Calculated properties

alpha-quartz GeO2 (P3121), interstitial vanadium (V, which isn't a vacancy), in the lowest form on its migration path / HSE (remark: a rival form or path lies close; the supercell may bias an open shell's anisotropy; not checked against measurements) / minimum principal component of the elastic dipole tensor, charge state +2, Fermi level at the valence band maximum (positive for expansion) -1.0 eV / elastic dipole tensor, middle principal component, q = +2, E_F at VBM, positive if the defect expands the lattice 1.9 eV / P_max(q = +2, E_F = E_VBM), largest eigenvalue of the elastic dipole tensor (positive = expansion) 4.2 eV